chalcopyrite LiInTe2 [I-42d, No. 122]; DFT (r2SCAN); volume: 33.4 Å³/atom
Na2LiAlH6 [Fm-3m, No. 225]; DFT (r2SCAN); volume: 9.7 Å³/atom